Calculated properties

amorphous HfO2 surface at a coverage of 6.7 F atoms per nm², surface Hf atom (bonded to 5 O and F, and to O of the adsorbate; 3.3 Å below the adsorbate-free surface's top heavy atom) beside intact adsorbed hexafluoroacetylacetone (enol), coverage 0.84 per nm²; r2SCAN+rVV10 (remark: one small patch, and a learned potential made the glass; the surface is metastable, as it has a lower form; a bond of the surface opens); smallest bond length d(Hf–O): 1.98 angstrom; length of the longest hafnium–oxygen bond: 2.75 angstrom; d_Hf-F: 2.14 angstrom; Hf(surface)-O(adsorbate) bond distance: 2.07 angstrom